Simulation summary

amorphous InGaZnO4 generated with a cooling rate of 270 K/ps, Ga atom (neighbours O at 1.81, 1.90, 1.93, 1.97 and 2.12 Å; nearest metal Ga at 2.86 Å), non-defective cell, melt-quench realization 5
functional: LAK ΔSCF on r²SCAN geometries
remark: not checked against measurements; a learned potential made the glass
gallium 2p core-level binding energy minus its mean value in the film without defects: -0.37 eV